(100) germanium with a 2×1 dimer reconstruction and every dimer atom singly H-terminated, etch step (*Ge)2(*GeH)Ge• + CH3F(g) → (*Ge)2(*GeH)GeF + CH3(g) (the dangling bond taking F from CH3F), 1.28 nm² surface cell by HSE06-D3(BJ)//r2SCAN+rVV10 (remark: its k-points omit Γ, so the gap may be too wide) => vacuum-aligned lowest unoccupied level of the product slab, free of gaseous products -3.66 eV
H:Si(100)-2×1 with both atoms of every dimer singly terminated, reaction Si-H* + Ti(OMe)4 → Si-Ti(OMe)3* + MeOH (ligand exchange on a hydrogen-ended surface), 1.18 nm² supercell by r2SCAN+rVV10 (remark: its k-points omit Γ, so the gap may be too wide) => vacuum-aligned lowest empty level of the slab after reaction and purge of any gaseous product -2.85 eV
otherwise H-terminated Si(110), reaction Ga(CH3)2* + H* → GaCH3* + CH4(g) (elimination from an adsorbed fragment; the group's CH3 leaves with the other site's H) at two bonded surface atoms (Ge-Ga(CH3)2 and Ge-H), 1.25 nm² supercell by r2SCAN+rVV10 (remark: its k-points omit Γ, so the gap may be too wide) => vacuum-aligned lowest empty level of the slab after reaction and purge of any gaseous product -2.92 eV
α-cristobalite SiO2(101) with 4.9 single silanols per nm², reaction O-ZrI3* + H2O → O-ZrI2(OH)* + HI (co-reactant's ligand exchange; following O-H* + ZrI4 → O-ZrI3* + HI; the grafted Zr is bonded to one O and one OH of the surface), 1.63 nm² cell by HSE06-D3(BJ)//r2SCAN+rVV10 => vacuum-aligned lowest empty level of the slab after reaction and purge of any gaseous product -3.18 eV